When an O atom (bonded to 4 Zn; 3.73 Å from the defect) at interstitial H (charge +1; as a hydroxyl; nearest metals Zn at 2.4 Å, Zn at 2.4 Å, Zn at 2.5 Å, Zn at 2.5 Å and In at 3.0 Å) in amorphous indium zinc oxide with an atomic In:Zn ratio of 1:3 is calculated with DFT-r2SCAN (remark: not checked against measurements; a learned potential made the glass; includes a lasting rearrangement of the glass; without the cell's charged background, about 0.2 eV higher per unit of positive charge; with the core hole its sign may differ), the O 1s binding energy shift in the initial-state approximation, relative to the O mean in the pristine film is -0.20 eV and the initial-state O 1s core-level binding energy shift relative to the same atom in the defect-free structure is 0.08 eV. When an O atom (bonded to 1 In, 1 Ga and 2 Zn; 3.41 Å from the defect) at an O vacancy (charge +2; the missing O was bonded to 2 In and 2 Zn; nearest metals Zn at 1.8 Å, Zn at 2.0 Å, In at 2.4 Å, In at 2.4 Å and Ga at 3.1 Å) in amorphous phase of In-Ga-Zn-O with 5:1:3 cation stoichiometry is calculated with DFT-r2SCAN (remark: not checked against measurements; a learned potential made the glass; includes a lasting rearrangement of the glass; without the cell's charged background, about 0.2 eV higher per unit of positive charge; with the core hole its sign may differ), the O 1s binding energy shift in the initial-state approximation, relative to the O mean in the pristine film is 0.51 eV and the initial-state O 1s core-level binding energy shift relative to the same atom in the defect-free structure is -0.32 eV. We ran DFT-r2SCAN on an O atom (of a hydroxyl; neighbours Ga at 1.84 Å (which has 4 O), Ga at 1.95 Å (5 O); H at 0.977 Å; 0.98 Å from the defect) at interstitial H (charge +1; as a hydroxyl; nearest metals Ga at 2.4 Å, Ga at 2.4 Å, Ga at 2.8 Å, Zn at 2.9 Å and Ga at 3.0 Å) in amorphous gallium zinc oxide with an atomic Ga:Zn ratio of 5:1 (remark: not checked against measurements; a learned potential made the glass; without the cell's charged background, about 0.2 eV higher per unit of positive charge; with the core hole its sign may differ) and found that its O 1s binding energy shift in the initial-state approximation, relative to the O mean in the pristine film is 1.11 eV and its initial-state O 1s core-level binding energy shift relative to the same atom in the defect-free structure is 2.09 eV. When an O atom (bonded to 3 Ga; 3.42 Å from the defect) at interstitial H (charge -1; as a hydroxyl; nearest metals Zn at 2.4 Å, In at 2.5 Å, In at 2.5 Å, Ga at 2.7 Å and Ga at 2.7 Å) in amorphous In-Ga-Zn oxide (In:Ga:Zn = 2:3:1) is calculated with DFT-r2SCAN (remark: not checked against measurements; a learned potential made the glass; metals trap two of the electrons, and in HSE06 such forms are almost never as stable as charge +1; without the cell's charged background, about 0.2 eV higher per unit of positive charge; with the core hole its sign may differ), the O 1s binding energy shift in the initial-state approximation, relative to the O mean in the pristine film is 0.41 eV and the initial-state O 1s core-level binding energy shift relative to the same atom in the defect-free structure is -0.26 eV. We ran DFT-r2SCAN on an O atom (bonded to 1 Ga and 3 Zn; 3.76 Å from the defect) at interstitial H (charge -1; as H on metal; nearest metals Ga at 1.6 Å, Zn at 2.1 Å, In at 2.8 Å, Zn at 3.0 Å and Zn at 3.2 Å) in amorphous phase of In-Ga-Zn-O with 1:2:1 cation stoichiometry (remark: not checked against measurements; a learned potential made the glass; usually not the lowest form at this charge; without the cell's charged background, about 0.2 eV higher per unit of positive charge; with the core hole its sign may differ) and found that its O 1s binding energy shift in the initial-state approximation, relative to the O mean in the pristine film is 0.20 eV and its initial-state O 1s core-level binding energy shift relative to the same atom in the defect-free structure is -0.12 eV. We ran DFT-r2SCAN on an O atom (bonded to 3 Ga; 2.76 Å from the defect) at an O vacancy holding one H (charge -1; as H on metal; the missing O was bonded to 1 In, 1 Ga and 1 Zn; nearest metals Ga at 1.7 Å, In at 2.0 Å, Zn at 2.2 Å, Ga at 3.2 Å and Ga at 3.7 Å) in amorphous phase of In-Ga-Zn-O with 1:4:1 cation stoichiometry (remark: not checked against measurements; a learned potential made the glass; metals trap two of the electrons, and in HSE06 such forms are almost never as stable as charge +1; without the cell's charged background, about 0.2 eV higher per unit of positive charge; with the core hole its sign may differ) and found that its O 1s binding energy shift in the initial-state approximation, relative to the O mean in the pristine film is 0.18 eV and its initial-state O 1s core-level binding energy shift relative to the same atom in the defect-free structure is 0.18 eV. We ran DFT-r2SCAN on an O atom (bonded to 1 Ga and 2 Zn; to 1 In, 1 Ga and 2 Zn without the defect; 3.04 Å from the defect) at two interstitial H from a split H2 (charge 0; as one H on metal and a hydroxyl; the metals nearest to either H are Zn at 1.7 Å, Zn at 1.8 Å, Zn at 2.2 Å, In at 2.6 Å and In at 2.8 Å) in amorphous phase of In-Ga-Zn-O with 2:1:3 cation stoichiometry (remark: not checked against measurements; a learned potential made the glass; with the core hole its sign may differ) and found that its O 1s binding energy shift in the initial-state approximation, relative to the O mean in the pristine film is 0.14 eV and its initial-state O 1s core-level binding energy shift relative to the same atom in the defect-free structure is 0.01 eV. When an O atom (bonded to 2 In and 1 Ga; 3.37 Å from the defect) at interstitial H (charge -1; as a hydroxyl; nearest metals Ga at 2.4 Å, Ga at 2.5 Å, Ga at 2.6 Å, Ga at 2.6 Å and In at 2.8 Å) in amorphous indium gallium oxide with an atomic In:Ga ratio of 1:2 is calculated with DFT-r2SCAN (remark: not checked against measurements; a learned potential made the glass; metals trap two of the electrons, and in HSE06 such forms are almost never as stable as charge +1; includes a lasting rearrangement of the glass; without the cell's charged background, about 0.2 eV higher per unit of positive charge; with the core hole its sign may differ), the O 1s binding energy shift in the initial-state approximation, relative to the O mean in the pristine film is -0.58 eV and the initial-state O 1s core-level binding energy shift relative to the same atom in the defect-free structure is -0.34 eV. We ran DFT-r2SCAN on an O atom (bonded to 2 In and 2 Ga; to 1 In and 2 Ga without the defect; 2.59 Å from the defect) at an O vacancy holding one H (charge -1; as H on metal; the missing O was bonded to 2 In and 1 Ga; nearest metals Ga at 1.5 Å, In at 2.0 Å, In at 2.6 Å, In at 3.2 Å and Ga at 3.2 Å) in amorphous indium gallium oxide with an atomic In:Ga ratio of 2:1 (remark: not checked against measurements; a learned potential made the glass; it may ionize in a larger cell; metals trap two of the electrons, and in HSE06 such forms are almost never as stable as charge +1; without the cell's charged background, about 0.2 eV higher per unit of positive charge; with the core hole its sign may differ) and found that its O 1s binding energy shift in the initial-state approximation, relative to the O mean in the pristine film is -0.37 eV and its initial-state O 1s core-level binding energy shift relative to the same atom in the defect-free structure is -0.02 eV. We ran DFT-r2SCAN on an O atom (bonded to 2 In and 2 Zn; 2.78 Å from the defect) at an O vacancy with two H 4.3 Å away (charge 0; as two H on metals; the missing O was bonded to 4 In; the metals nearest to the vacant site are In at 2.2 Å, In at 2.7 Å, In at 2.7 Å, In at 2.9 Å and Zn at 3.0 Å) in amorphous indium zinc oxide with an atomic In:Zn ratio of 1:2 (remark: not checked against measurements; a learned potential made the glass; includes a lasting rearrangement of the glass; with the core hole its sign may differ) and found that its O 1s binding energy shift in the initial-state approximation, relative to the O mean in the pristine film is 0.39 eV and its initial-state O 1s core-level binding energy shift relative to the same atom in the defect-free structure is 0.02 eV. When an O atom (bonded to 3 Ga; 2.72 Å from the defect) at interstitial H (charge -1; as H on metal; nearest metals Ga at 1.6 Å, Ga at 3.3 Å, Ga at 3.4 Å, Ga at 3.5 Å and Ga at 3.5 Å) in amorphous Ga-Zn oxide (Ga:Zn = 2:1) is calculated with DFT-r2SCAN (remark: not checked against measurements; a learned potential made the glass; usually not the lowest form at this charge; without the cell's charged background, about 0.2 eV higher per unit of positive charge; with the core hole its sign may differ), the O 1s binding energy shift in the initial-state approximation, relative to the O mean in the pristine film is 0.31 eV and the initial-state O 1s core-level binding energy shift relative to the same atom in the defect-free structure is -0.61 eV. We ran DFT-r2SCAN on an O atom (bonded to 4 In; 3.75 Å from the defect) at interstitial H (charge +1; as a hydroxyl; nearest metals In at 2.5 Å, In at 2.6 Å, In at 2.7 Å, In at 2.8 Å and In at 2.9 Å) in In2O3 (amorphous) (remark: not checked against measurements; a learned potential made the glass; without the cell's charged background, about 0.2 eV higher per unit of positive charge; with the core hole its sign may differ) and found that its O 1s binding energy shift in the initial-state approximation, relative to the O mean in the pristine film is 0.06 eV and its initial-state O 1s core-level binding energy shift relative to the same atom in the defect-free structure is 0.15 eV. When an O atom (bonded to 1 Ga and 2 Zn; 2.87 Å from the defect) at interstitial H (charge -1; as H on metal; nearest metals Zn at 1.6 Å, Zn at 2.2 Å, Zn at 2.4 Å, Zn at 2.8 Å and Ga at 2.8 Å) in amorphous gallium zinc oxide with an atomic Ga:Zn ratio of 1:1 is calculated with DFT-r2SCAN (remark: not checked against measurements; a learned potential made the glass; usually not the lowest form at this charge; includes a lasting rearrangement of the glass; without the cell's charged background, about 0.2 eV higher per unit of positive charge; with the core hole its sign may differ), the O 1s binding energy shift in the initial-state approximation, relative to the O mean in the pristine film is -0.58 eV and the initial-state O 1s core-level binding energy shift relative to the same atom in the defect-free structure is -0.01 eV. When an O atom (bonded to 3 In and 1 Ga; 2.78 Å from the defect) at an O vacancy holding one H (charge +1; as H on metal; the missing O was bonded to 3 In; nearest metals In at 2.2 Å, In at 2.5 Å, In at 2.6 Å, In at 2.8 Å and Ga at 3.0 Å) in amorphous In-Ga oxide (In:Ga = 3:1) is calculated with DFT-r2SCAN (remark: not checked against measurements; a learned potential made the glass; without the cell's charged background, about 0.2 eV higher per unit of positive charge; with the core hole its sign may differ), the O 1s binding energy shift in the initial-state approximation, relative to the O mean in the pristine film is 0.43 eV and the initial-state O 1s core-level binding energy shift relative to the same atom in the defect-free structure is -0.17 eV. When an O atom (bonded to 1 Ga and 2 Zn; 3.43 Å from the defect) at an O vacancy with one H 2.1 Å away (charge +1; as H on metal; the missing O was bonded to 3 Ga; the metals nearest to the vacant site are Ga at 1.9 Å, Ga at 2.2 Å, Ga at 2.4 Å, Zn at 2.6 Å and Zn at 2.7 Å) in amorphous gallium zinc oxide with an atomic Ga:Zn ratio of 1:2 is calculated with DFT-r2SCAN (remark: not checked against measurements; a learned potential made the glass; without the cell's charged background, about 0.2 eV higher per unit of positive charge; with the core hole its sign may differ), the O 1s binding energy shift in the initial-state approximation, relative to the O mean in the pristine film is -0.16 eV and the initial-state O 1s core-level binding energy shift relative to the same atom in the defect-free structure is -0.04 eV. When an O atom (neighbours Ga at 1.90 Å (which has 4 O), Zn at 2.03 Å (4 O), Zn at 2.14 Å (4 O), In at 2.17 Å (4 O)) in amorphous In-Ga-Zn oxide (In:Ga:Zn = 1:1:4) (defect-free, quenched sample 6) is calculated with DFT-r2SCAN (remark: not checked against measurements; a learned potential made the glass), the O 1s binding energy shift in the initial-state approximation, relative to the O mean in the pristine film is 0.47 eV. We ran DFT-r2SCAN on an O atom (bonded to 1 Ga and 2 Zn; 3.57 Å from the defect) at an O vacancy holding two H (charge +2; as one H on metal and a hydroxyl; the missing O was bonded to 2 Ga and 1 Zn; nearest metals Ga at 1.8 Å, Ga at 1.9 Å, Zn at 2.6 Å, Zn at 3.2 Å and Ga at 3.4 Å) in amorphous In-Ga-Zn oxide (In:Ga:Zn = 1:3:6) (remark: not checked against measurements; a learned potential made the glass; without the cell's charged background, about 0.2 eV higher per unit of positive charge; with the core hole its sign may differ) and found that its O 1s binding energy shift in the initial-state approximation, relative to the O mean in the pristine film is 0.06 eV and its initial-state O 1s core-level binding energy shift relative to the same atom in the defect-free structure is 0.24 eV. When an O atom (bonded to 2 In and 1 Ga; to 1 In, 1 Ga and 1 Zn without the defect; 1.96 Å from the defect) at an O vacancy holding one H (charge +1; as H on metal; the missing O was bonded to 2 In and 1 Ga; nearest metals In at 2.0 Å, Ga at 2.0 Å, In at 2.1 Å, Ga at 3.2 Å and Zn at 3.6 Å) in amorphous phase of In-Ga-Zn-O with 2:1:2 cation stoichiometry is calculated with DFT-r2SCAN (remark: not checked against measurements; a learned potential made the glass; includes a lasting rearrangement of the glass; without the cell's charged background, about 0.2 eV higher per unit of positive charge; with the core hole its sign may differ), the O 1s binding energy shift in the initial-state approximation, relative to the O mean in the pristine film is -0.10 eV and the initial-state O 1s core-level binding energy shift relative to the same atom in the defect-free structure is 0.27 eV. We ran DFT-r2SCAN on an O atom (bonded to 1 Ga and 2 Zn; 3.50 Å from the defect) at an O vacancy holding one H (charge -1; as H on metal; the missing O was bonded to 2 Ga and 1 Zn; nearest metals Ga at 1.5 Å, Ga at 1.6 Å, Zn at 2.0 Å, Ga at 3.5 Å and Zn at 3.5 Å) in amorphous phase of In-Ga-Zn-O with 1:3:2 cation stoichiometry (remark: not checked against measurements; a learned potential made the glass; metals trap two of the electrons, and in HSE06 such forms are almost never as stable as charge +1; without the cell's charged background, about 0.2 eV higher per unit of positive charge; with the core hole its sign may differ) and found that its O 1s binding energy shift in the initial-state approximation, relative to the O mean in the pristine film is -0.45 eV and its initial-state O 1s core-level binding energy shift relative to the same atom in the defect-free structure is -0.07 eV. We ran DFT-r2SCAN on an O atom (neighbours Zn at 2.01 Å (which has 4 O), Zn at 2.03 Å (5 O), Zn at 2.04 Å (3 O), Zn at 2.05 Å (5 O); 3.37 Å from the defect) at an O vacancy with one H 2.4 Å away (charge -1; as H on metal; the missing O was bonded to 1 In and 2 Zn; the metals nearest to the vacant site are Zn at 1.5 Å, Zn at 1.6 Å, In at 2.4 Å, Zn at 2.8 Å and Zn at 2.9 Å) in amorphous In-Ga-Zn oxide (In:Ga:Zn = 5:1:6) (remark: not checked against measurements; a learned potential made the glass; it may ionize in a larger cell; metals trap two of the electrons, and in HSE06 such forms are almost never as stable as charge +1; without the cell's charged background, about 0.2 eV higher per unit of positive charge; with the core hole its sign may differ) and found that its O 1s binding energy shift in the initial-state approximation, relative to the O mean in the pristine film is -0.35 eV and its initial-state O 1s core-level binding energy shift relative to the same atom in the defect-free structure is -0.42 eV. When an O atom (bonded to 1 In, 1 Ga and 2 Zn; 3.40 Å from the defect) at interstitial H (charge -1; as H on metal; nearest metals In at 1.8 Å, In at 1.9 Å, Zn at 2.7 Å, Zn at 3.0 Å and In at 3.2 Å) in amorphous In-Ga-Zn oxide (In:Ga:Zn = 2:1:1) is calculated with DFT-r2SCAN (remark: not checked against measurements; a learned potential made the glass; usually not the lowest form at this charge; without the cell's charged background, about 0.2 eV higher per unit of positive charge; with the core hole its sign may differ), the O 1s binding energy shift in the initial-state approximation, relative to the O mean in the pristine film is 0.37 eV and the initial-state O 1s core-level binding energy shift relative to the same atom in the defect-free structure is 0.20 eV. When an O atom (bonded to 2 In and 2 Ga; 2.71 Å from the defect) at an O vacancy holding one H (charge +1; as H on metal; the missing O was bonded to 3 In and 1 Ga; nearest metals Ga at 1.9 Å, In at 2.2 Å, In at 2.3 Å, In at 2.7 Å and Zn at 3.0 Å) in amorphous phase of In-Ga-Zn-O with 3:1:2 cation stoichiometry is calculated with DFT-r2SCAN (remark: not checked against measurements; a learned potential made the glass; without the cell's charged background, about 0.2 eV higher per unit of positive charge; with the core hole its sign may differ), the O 1s binding energy shift in the initial-state approximation, relative to the O mean in the pristine film is 0.05 eV and the initial-state O 1s core-level binding energy shift relative to the same atom in the defect-free structure is -0.05 eV. When an O atom (bonded to 2 In and 2 Zn; 3.20 Å from the defect) at two interstitial H from a split H2 (charge 0; as one H on metal and a hydroxyl; the metals nearest to either H are Zn at 1.8 Å, In at 2.0 Å, Zn at 2.5 Å, In at 2.6 Å and In at 2.6 Å) in amorphous indium zinc oxide with an atomic In:Zn ratio of 2:1 is calculated with DFT-r2SCAN (remark: not checked against measurements; a learned potential made the glass; with the core hole its sign may differ), the O 1s binding energy shift in the initial-state approximation, relative to the O mean in the pristine film is 0.29 eV and the initial-state O 1s core-level binding energy shift relative to the same atom in the defect-free structure is 0.00 eV. We ran DFT-r2SCAN on an O atom (bonded to 3 In and 1 Zn; 3.55 Å from the defect) at interstitial H (charge +1; as a hydroxyl; nearest metals Ga at 2.4 Å, Zn at 2.4 Å, Zn at 2.7 Å, In at 3.0 Å and In at 3.2 Å) in amorphous phase of In-Ga-Zn-O with 3:1:1 cation stoichiometry (remark: not checked against measurements; a learned potential made the glass; without the cell's charged background, about 0.2 eV higher per unit of positive charge; with the core hole its sign may differ) and found that its O 1s binding energy shift in the initial-state approximation, relative to the O mean in the pristine film is 0.10 eV and its initial-state O 1s core-level binding energy shift relative to the same atom in the defect-free structure is 0.01 eV.